r2SCAN+rVV10 run on Na2Pt(OH)6 in P-3, #147 finished: bulk modulus K = 39 GPa
r2SCAN+rVV10 run on Tl2Ba2Te3 in I2_13, #199 finished: bulk modulus K = 22 GPa
r2SCAN meta-GGA run on NiRh3Pt2 in P4/mmm, #123 finished: bulk modulus K = 263 GPa
r2SCAN+rVV10 run on Ge3Ir2Te3 in R-3, #148 finished: bulk modulus K = 109 GPa
DFT (PBEsol) run on LiMg2Hf2TaN6 in Fddd finished: bulk modulus K = 202 GPa
r2SCAN meta-GGA run on BeB2O4 in P1 finished: bulk modulus K = 243 GPa
r2SCAN meta-GGA run on BaPa2O6 in C2/m, #12 finished: bulk modulus K = 156 GPa
r2SCAN meta-GGA run on K3Cu3Nb2O2Te6 in I213 finished: bulk modulus K = 20 GPa
r2SCAN+U run on Ti5V7O28 in R3 finished: bulk modulus K = 60 GPa
r2SCAN meta-GGA run on BaWS4 in P2_1/c, #14 finished: bulk modulus K = 21 GPa
r2SCAN meta-GGA run on Lu7ZrNiCuGe6 in P-1 finished: bulk modulus K = 95 GPa
r2SCAN meta-GGA run on NiHf11O24 in P-1, #2 finished: bulk modulus K = 223 GPa
r2SCAN meta-GGA run on Y11ScCo35GaB24 in Cm finished: bulk modulus K = 204 GPa
r2SCAN+rVV10 run on LiSr2AsSe in P6_3/mmc, #194 finished: bulk modulus K = 45 GPa
r2SCAN+U run on MnSc2O4 in Cmcm finished: bulk modulus K = 166 GPa
r2SCAN meta-GGA run on RhAuSn2 in P-3m1, #164 finished: bulk modulus K = 119 GPa